{"formula": "Ba2TeSe", "sg": "R-3m", "xc": "r2SCAN+rVV10 and r2SCAN", "average longitudinal optical (LO) phonon energy [meV]": 19}
{"formula": "CaSrBa2Sb2O", "sg": "Immm", "xc": "r2SCAN+rVV10 and r2SCAN", "average longitudinal optical (LO) phonon energy [meV]": 23}
{"formula": "CdMgTe2", "sg": "R3m", "xc": "r2SCAN+rVV10 and r2SCAN", "average longitudinal optical (LO) phonon energy [meV]": 25}
{"formula": "SmNaTe2", "sg": "R-3m", "xc": "r2SCAN+rVV10 and r2SCAN", "average longitudinal optical (LO) phonon energy [meV]": 21}
{"formula": "SrTeSe2", "sg": "Pmn21", "xc": "r2SCAN+rVV10 and r2SCAN", "average longitudinal optical (LO) phonon energy [meV]": 17}
{"formula": "MgAg2SiTe4", "sg": "I-42m", "xc": "r2SCAN+rVV10 and r2SCAN", "average longitudinal optical (LO) phonon energy [meV]": 29}
{"formula": "BaCuAsS4", "sg": "I-4", "xc": "r2SCAN+rVV10 and r2SCAN", "average longitudinal optical (LO) phonon energy [meV]": 19}
{"formula": "pyrite-type ZnSe2", "xc": "r²SCAN", "average longitudinal optical (LO) phonon energy [meV]": 21}